A Se substitutional on S (SeS) (next to 1 In, 2 Mg and 1 Sc) in MgScInS4 in No. 74 (substituted fraction x = 1/16) was studied in HSE06 (remark: doubtful: it includes the strain energy of another functional's geometry), where its substitution energy E_sub equals 0.36 eV.